1. CsCl-type CoSi [Pm-3m]: DFT (PBEsol) volume 10.4 Å³ per atom